Simulation summary

Task: estimate the PBEsol ΔSCF on r2SCAN+rVV10 geometries result for a surface Zr atom (bonded to 6 O and H, and to C of the adsorbate; 1.3 Å below the adsorbate-free surface's top heavy atom) beside intact adsorbed ZnEt2 on hydroxylated m-ZrO2(-111) slab with 4.5 bridge-bonded OH per nm² of surface (areal coverage of 0.75 per square nanometer) (remark: its lab check passed, but had no case like this; a bond of the surface opens; less sure for a transition metal in a compound).
Answer: core-level Zr 3d5/2 binding-energy shift (relative to the substrate's own line) 0.15 eV